Calculated properties

## gaseous Y(EtCp)3, name: tris(ethylcyclopentadienyl)yttrium
ωB97M-V without VV10//ωB97X-D3(BJ) results
remark: not checked against measurements
isotropic static electronic polarizability: 38.9 Å^3

## gaseous Nb(NtBu)F2, name: (tert-butylimido)difluoroniobium
ωB97M-V without VV10//ωB97X-D3(BJ) results
remark: not checked against measurements
isotropic static electronic polarizability: 15.2 Å^3

## gaseous InMe3(NCMe), name: (acetonitrile)trimethylindium
ωB97M-V without VV10//ωB97X-D3(BJ) results
remark: not checked against measurements
isotropic static electronic polarizability: 16.4 Å^3

## gaseous GaBr3(thf), name: tribromo(tetrahydrofuran)gallium
ωB97M-V without VV10//ωB97X-D3(BJ) results
remark: not checked against measurements
isotropic static electronic polarizability: 21.1 Å^3

## gaseous Si(OMe)3(OtBu), name: (tert-butoxy)trimethoxysilane
ωB97M-V without VV10//ωB97X-D3(BJ) results
remark: not checked against measurements
isotropic static electronic polarizability: 18.5 Å^3

## gaseous ZrCl4(NH3), name: amminetetrachlorozirconium
ωB97M-V without VV10//ωB97X-D3(BJ) results
remark: not checked against measurements
isotropic static electronic polarizability: 16.3 Å^3

## gaseous TaCl5(SMe2), name: pentachloro(dimethyl sulfide)tantalum
ωB97M-V without VV10//ωB97X-D3(BJ) results
remark: not checked against measurements
isotropic static electronic polarizability: 24.4 Å^3

## gaseous TaO2Cl, name: chlorodioxotantalum
ωB97M-V without VV10//ωB97X-D3(BJ) results
remark: not checked against measurements
isotropic static electronic polarizability: 8.19 Å^3

## gaseous InMe(iBu), name: isobutyl(methyl)indium
ωB97M-V without VV10//ωB97X-D3(BJ) results
remark: not checked against measurements
isotropic static electronic polarizability: 17.1 Å^3

## gaseous As(vinyl)3, name: trivinylarsine
ωB97M-V without VV10//ωB97X-D3(BJ) results
remark: not checked against measurements
isotropic static electronic polarizability: 16.5 Å^3

## gaseous NiPr2, name: diisopropylaminyl radical
ωB97M-V without VV10//ωB97X-D3(BJ) results
remark: not checked against measurements
isotropic static electronic polarizability: 12.9 Å^3

## gaseous AlMe(NEt2), name: (diethylamido)(methyl)aluminium
ωB97M-V without VV10//ωB97X-D3(BJ) results
remark: not checked against measurements
isotropic static electronic polarizability: 16.8 Å^3

## gaseous TaCl2I, name: dichloroiodotantalum
ωB97M-V without VV10//ωB97X-D3(BJ) results
remark: not checked against measurements; a ground state's spin is unsure
isotropic static electronic polarizability: 16.2 Å^3

## gaseous Rh(hfac)(cod), name: (1,5-cyclooctadiene)(hexafluoroacetylacetonato)rhodium
ωB97M-V without VV10//ωB97X-D3(BJ) results
remark: not checked against measurements
isotropic static electronic polarizability: 29.1 Å^3

## gaseous SnMeBr3, name: tribromo(methyl)tin
ωB97M-V without VV10//ωB97X-D3(BJ) results
remark: not checked against measurements
isotropic static electronic polarizability: 17.5 Å^3

## gaseous ZrCl4(PH3), name: tetrachloro(phosphine)zirconium
ωB97M-V without VV10//ωB97X-D3(BJ) results
remark: not checked against measurements
isotropic static electronic polarizability: 18.9 Å^3

## gaseous RhCp(CO)(PH3), name: carbonyl(cyclopentadienyl)(phosphine)rhodium
ωB97M-V without VV10//ωB97X-D3(BJ) results
remark: not checked against measurements
isotropic static electronic polarizability: 19.4 Å^3

## gaseous VO(NH2)2, name: diamidooxovanadium
ωB97M-V without VV10//ωB97X-D3(BJ) results
remark: not checked against measurements
isotropic static electronic polarizability: 8.56 Å^3

## gaseous SrH2, name: strontium dihydride
ωB97M-V without VV10//ωB97X-D3(BJ) results
remark: not checked against measurements
isotropic static electronic polarizability: 8.06 Å^3

## gaseous ZrHF2, name: difluorohydridozirconium
ωB97M-V without VV10//ωB97X-D3(BJ) results
remark: not checked against measurements
isotropic static electronic polarizability: 7.59 Å^3

## gaseous Sc(OH)3, name: trihydroxoscandium
ωB97M-V without VV10//ωB97X-D3(BJ) results
remark: not checked against measurements
isotropic static electronic polarizability: 6.79 Å^3

## gaseous AsH(tBu), name: (tert-butyl)hydridoarsenic
ωB97M-V without VV10//ωB97X-D3(BJ) results
remark: not checked against measurements
isotropic static electronic polarizability: 12.6 Å^3

## gaseous BF2(NH3), name: amminedifluoroboron
ωB97M-V without VV10//ωB97X-D3(BJ) results
remark: not checked against measurements
isotropic static electronic polarizability: 6.24 Å^3

## gaseous TiF2(OH), name: difluoro(hydroxo)titanium
ωB97M-V without VV10//ωB97X-D3(BJ) results
remark: not checked against measurements
isotropic static electronic polarizability: 5.50 Å^3